First-principles data

[r²SCAN with HSE06 band edges] 4H-carborundum, Cr atom occupying a Si lattice site, on the 2b lattice site, (x, y, z) = (1/3, 2/3, 0.25): number of unpaired electrons in the +2 charge state = 0.00, number of unpaired electrons in the +1 charge state = 1, number of unpaired electrons in the 0 charge state = 2, number of unpaired electrons in the -1 charge state = 3
[r²SCAN] rutile MgF2 (P42/mnm), neutral F vacancy, F-rich: unrelaxed defect formation energy = 7.30 eV, Δμ_tot = 1 μB
[r²SCAN+rVV10 with HSE06 band edges] hexagonal boron nitride, As atom occupying a N lattice site, under the most favorable growth conditions for the defect: E_f(q = +1, E_F = E_VBM) = 3.40 eV, E_f(q = 0, E_F = E_VBM) = 4.19 eV, E_f(q = -1, E_F = E_VBM) = 9.13 eV, E_f(q = -2, E_F = E_VBM) = 14.66 eV
[PBE0] bixbyite In2O3 (Ia-3), Ti on In's site next to a vacancy of In (remark: the host may rearrange around Ti_In–v_In(+2); the host may rearrange around v_In(+1)): binding energy (positive if bound) for (Ti_{In}–V_{In})^2+ formed from Ti_{In}^+ + V_{In}^+ = 0.28 eV
[r²SCAN with HSE06 band edges] tetragonal Cu3Ga3SiSe8 (P-4), P atom occupying a Si lattice site: transition level ε(0/+) measured from the VBM = 1.14 eV, donor ionization energy (0/+) = 0.84 eV, acceptor ionization energy (-/0) = 1.25 eV, transition level ε(-/0) measured down from the CBM = 0.74 eV
[r²SCAN+U] Ni0.25Mn0.75WO4 (P2/c), randomly mixed alloy: average nearest-neighbor distance d(Ni–O) = 2.10 Å, average nearest-neighbor distance d(Mn–O) = 2.16 Å
[r²SCAN] rhombohedral Pd3Se2 (R32), (10-11) facet, outermost layer PdSe, subsurface Pd: vacuum work function = 4.87 eV
[r²SCAN with HSE06 band edges] Sc2S3 (C2/m), interstitial Sc, in the growth that favours it most: defect formation enthalpy with the Fermi energy at midgap = -1.97 eV
[r²SCAN+rVV10] tetragonal Mg2TeSe (I-42d), self-localized electron (remark: no self-trapped carrier was found): energy gain upon self-trapping = 0.00 eV
[r²SCAN+rVV10 with HSE06 band edges] rhombohedral HgGa4Sb4Te (R3m), Sb-on-Te antisite defect, under the most favorable growth conditions for the defect: E_f(q = 0, E_F = E_VBM) = 0.74 eV, E_f(q = -1, E_F = E_VBM) = 0.76 eV
[r²SCAN with HSE06 band edges] trigonal TmAcWO6 (P312), Nb atom occupying a W lattice site: number of unpaired electrons in the +1 charge state = 0.00, number of unpaired electrons in the 0 charge state = 1, number of unpaired electrons in the -1 charge state = 0.00
[r²SCAN with HSE06 band edges] X1-lanthanum monosilicate, O vacancy, lattice site 4e (0.11, 0.13, 0.95), growth environment where the defect forms most readily (remark: further charges may be stable): E_f(q = +2, E_F = E_VBM) = -6.28 eV, E_f(q = +1, E_F = E_VBM) = -2.66 eV, E_f(q = 0, E_F = E_VBM) = 2.20 eV, E_f(q = -1, E_F = E_VBM) = 7.73 eV
[r²SCAN] orthorhombic LiBa3Ru2O9 (Cmcm), (001) facet, outermost layer half a plane of Li, subsurface BaO3: mean of the two principal surface stresses (tension positive) = 0.0 N/m
[r²SCAN+U] triclinic BaFe2(P2O7)2 (P-1), (001) facet, outermost layer O, subsurface PO, from the bulk band edges: VBM depth below vacuum = 9.97 eV
[r²SCAN] tetragonal La5Sn3O (I4/mcm), (101) facet, outermost layer half a plane of La, subsurface Sn: vacuum work function = 2.57 eV
[r²SCAN] orthorhombic yttrium monoaluminate (YAlO3) (Cmcm), (110) facet, outermost layer AlO, subsurface Y2AlO3, from the bulk band edges: VBM depth below vacuum = 5.88 eV
[HSE06] bromellite (beryllium monoxide), vacancy–Li defect pair (V_{Be}–Li_{Be}) (remark: Li_Be–v_Be(+2) can rearrange into a lower defect; the host may rearrange around Li_Be–v_Be(+2); Li_Be–v_Be can rearrange into a lower defect; shallow levels aren't counted): highest stable q = 2 e
[r²SCAN+rVV10 with HSE06 band edges] tetragonal CdZn3Se4 (P-4m2), F atom occupying a Se lattice site, Wyckoff site 2g, x = 0, y = 0.5, z = 0.14, growth conditions minimizing the defect's E_form (remark: further charges may be stable): defect formation enthalpy with the Fermi energy at midgap = 1.15 eV
[r²SCAN+rVV10 with HSE06 band edges] Ba2P2Se6 (P21/c), Se vacancy, site 4e at 0.33 0.52 0.26: zero-phonon line (ZPL) for electron capture at q = +1 = 2.73 eV, Franck–Condon relaxation energy on electron trapping by the +1 charge state = 0.62 eV, average phonon energy for electron capture in charge state +1 = 34 meV, S (Huang–Rhys, lower bound) for e⁻ capture at q = +1 = 18.3, classical activation energy for non-radiative electron capture by a centre of charge +1 = 1.78 eV, PL peak position for radiative electron capture by the +1 charge state = 2.11 eV
[RPA+ on r²SCAN's orbitals] ordered zinc blende InGaAs2, migration of the Fe interstitial, q = +1, unpaired electrons: 3 (remark: The search reached its limit of time before it had tried every likely hop, so a lower path is likelier than usual): hopping barrier within the (0 0 1) plane = 0.36 eV
[HSE06] tetragonal strontium titanium trioxide, Fe atom occupying a Ti lattice site (remark: sensitive to the host's soft mode; the perfect host can distort, which the reference lacks): metastable transition level ε(0/+) measured from the VBM = 0.88 eV, metastable donor ionization energy (0/+) = 2.51 eV, metastable acceptor ionization energy (-/0) = 0.82 eV, metastable transition level ε(-/0) measured down from the CBM = 2.56 eV
[HSE06] wurtzite ZnSe (P63mc), Zn on Se's site: transition level ε(+/2+) measured from the VBM = 1.47 eV, transition level ε(+/2+) measured down from the CBM = 0.99 eV, transition level ε(0/+) measured from the VBM = 1.61 eV, donor ionization energy (0/+) = 0.85 eV, acceptor ionization energy (-/0) = 2.17 eV, transition level ε(-/0) measured down from the CBM = 0.28 eV
[r²SCAN+rVV10] monoclinic C6H6O4 (P21/m), (10-2) facet, outermost layer half a plane of H, subsurface H (out of CH), C (out of C2O), O (out of H2O), O (out of C2H2O), C2H2 (out of C2H2O), 2 H (out of H2O), CO (out of C2O), C (out of CH), CO, half a plane of H and CO: specific surface energy = 0.16 J/m^2
[HSE06] monoclinic scandium sesquioxide, Sc interstitial: transition level ε(2+/3+) measured from the VBM = 3.98 eV, transition level ε(2+/3+) measured down from the CBM = 1.25 eV, transition level ε(+/2+) measured from the VBM = 4.52 eV, transition level ε(+/2+) measured down from the CBM = 0.71 eV
[r²SCAN] 12442-type KCa2Fe4As4F2, neutral As vacancy, 4e site (0, 0, 0.43), under As-rich conditions (remark: Another defect let the crystal relax to a form that is 2 meV per atom lower, so the crystal may be unstable, though in a metal so small a gain may come from the sampling of k-points): formation enthalpy = 2.59 eV
[r²SCAN] zircon-type hafnium(IV) silicate, Ti–Al defect pair (Ti_{Hf}–Al_{Si}): ΔE relative to the closest pair (lowest found, q = -1, d = 4.65 Å) = 0.17 eV
[r²SCAN] ZnGeAs1.25P0.75 (I-42d), random alloy: average nearest-neighbor distance d(Zn–As) = 2.44 Å, average nearest-neighbor distance d(Zn–P) = 2.37 Å, average nearest-neighbor distance d(Ge–As) = 2.43 Å, average nearest-neighbor distance d(Ge–P) = 2.35 Å
[HSE06] trigonal BaZn3(BO3)2F2 (P-3), (10-10) facet, outermost layer ZnF (out of ZnBF), subsurface O, B (out of ZnBF) and O, from the bulk band edges: electron affinity (EA) = 2.90 eV
[r²SCAN with HSE06 band edges] Ba5Re3O15Cl (P63cm), K on Ba's site, site 6c at 0.26 0 0.24: acceptor ionization energy (-/0) = 1.09 eV, transition level ε(-/0) measured down from the CBM = 3.01 eV
[r²SCAN with HSE06 band edges] orthorhombic C2A (Ca2Al2O5) (Fmmm), F atom occupying an O lattice site, 8f (0.25, 0.25, 0.25) (remark: further charges may be stable): zero-phonon line for hole capture in charge state -1 = 4.85 eV, structural relaxation energy after a defect of charge -1 captures a hole = 1.51 eV, avg. phonon energy (h⁺ capture at q = -1) = 63 meV, lower bound on the HR factor for hole capture at charge -1 = 24.1, classical barrier height E_b for nonradiative h⁺ capture at q = -1 = 1.84 eV, PL peak position for radiative hole capture by the -1 charge state = 3.33 eV
[r²SCAN with HSE06 band edges] orthorhombic AgCu2PS4 (Pmn21), N atom occupying a S lattice site, Wyckoff 2a (0, 0.13, 0.59), at the chemical potential limit that most favors the defect (remark: further charges may be stable): E_f(q = +1, E_F = E_VBM) = 3.23 eV, E_f(q = 0, E_F = E_VBM) = 2.26 eV, E_f(q = -1, E_F = E_VBM) = 2.70 eV
[r²SCAN] monoclinic Sc2Mn3Ru (C2/m), (001) facet, outermost layer 3 Mn, subsurface Sc and, on the other side, outermost layer Sc, subsurface Ru: average surface energy = 1.91 J/m^2, average tensile surface stress (τ_11 + τ_22)/2 = 0.7 N/m